Calculated properties

- MnTiV4O12 in C2: r2SCAN+U largest spin moment within a sphere 4.16 μB
- Ba2Fe2P2N in C2/m: r2SCAN shifted to the HSE06 gap refractive index at 589 nm (at 17° from c) 2.98, refractive index at 589 nm (along b) 4.22, refractive index at 589 nm (at 15° from a) 4.11
- CrPt6Cu in Fm-3m: DFT-r2SCAN elastic constant (C11) 329 GPa, elastic constant (C12) 196 GPa, elastic constant (C44) 110 GPa
- Ba3YIrO6 in R-3c: DFT-r2SCAN mean Bader basin volume (Ba) 22.9 Å³, mean Bader basin volume (Y) 13.1 Å³, mean Bader basin volume (Ir) 13.3 Å³, mean Bader basin volume (O) 13.8 Å³